gas-phase reaction Hf(CH3O)3Cp + HOSiH2OSiH2OH → Hf(OSiH2OSiH2OH)(CH3O)3 + CpH, second reactant: a molecular model of a pair of neighbouring silanols; surface modeled: silica
functional: ωB97M-V//ωB97X-D3(BJ)
remark: not checked against measurements; the new group bends back onto the metal, which a surface may not allow
ΔG_rxn (400 °C, 1 bar): -34.2 kJ/mol